Simulation summary

PdCoO<sub>2</sub> (0001) grown on ScPt<sub>3</sub> (111); r2SCAN+rVV10; work of separation: 4.79 J/m²; shortest distance across: 2.74 Å; contact potential: -0.39 eV
Mg<sub>2</sub>Si (110) grown on YPO<sub>4</sub> (100); r2SCAN+rVV10; work of separation: 1.07 J/m²; shortest distance across: 2.06 Å; interface dipole: 0.22 eV
Al<sub>2</sub>O<sub>3</sub> with a MnSc metal gate; r2SCAN with HSE06 band edges (remark: a learned potential made the glass; doubtful); hole barrier: 5.01 eV
CuAl (001) grown on CrN (100); r2SCAN+rVV10 (remark: this method failed a lab check: work of separation); work of separation: 2.04 J/m²
HfO<sub>2</sub> with a crystalline Os<sub>3</sub>Ta metal gate, interfacial oxygen 2 nm⁻²; r2SCAN (remark: a learned potential made the glass; this method failed its lab check); effective work function: 4.657 eV
I-42d ZnSnSb2(110) on P42/mnm MgF2(100); r2SCAN+rVV10 with HSE06 band edges; valence offset (film less substrate): 6.68 eV; conduction offset (film less substrate): -2.58 eV
Pm-3m NdZn(100) on Pnma SrTa2O6(001); r2SCAN+rVV10 with HSE06 band edges (remark: this method failed a lab check: a barrier's change between two metals on one substrate; 4f levels left out); electron barrier: 0.19 eV; hole barrier: 4.61 eV
IrSi on AlGaAs2(110); r2SCAN; interface energy: 1.35 J/m²
R-3m Ba3P2O8(0001) on P63mc AlN(11-20); r2SCAN+rVV10 with HSE06 band edges; valence offset (film less substrate): -1.77 eV; conduction offset (film less substrate): -0.35 eV
ErMg (110) grown on AlB<sub>2</sub> (0001); r2SCAN+rVV10; work of separation: 4.08 J/m²; shortest distance across: 2.38 Å; contact potential: -2.21 eV
Mg (10-10) grown on SrMg<sub>2</sub>As<sub>2</sub> (10-11); r2SCAN+rVV10; shortest distance across: 2.72 Å; interface dipole: 1.00 eV
Mn<sub>2</sub>Au (001) on top of AgTcO<sub>4</sub> (001); r2SCAN+rVV10 with HSE06 band edges (remark: this method failed a lab check: a barrier's change between two metals on one substrate); electron barrier: 0.16 eV; hole barrier: 2.35 eV
CoSn<sub>2</sub>/SiGe (110) contact; r2SCAN with HSE06 band edges (remark: this method failed its lab check); electron barrier: 0.70 eV; hole barrier: 0.33 eV
PtSi(110)/Si(111), O interstitial at the interface, 1.3 x 10^14 cm^-2; r2SCAN (remark: another sort of site lies lower; a lone dopant may differ; an idealized interface; this method failed its lab check); electron barrier: 0.33 eV; hole barrier: 0.44 eV
amorphous Zr0.7La0.3O1.85 on 4H-SiC; r2SCAN (remark: a learned potential made the glass); insulator density: 5.411 g/cm³; insulator's optical permittivity: 4.270
Yb3Si5 on diamond(001); r2SCAN with HSE06 band edges (remark: this method failed its lab check); electron barrier: 4.49 eV; hole barrier: 0.80 eV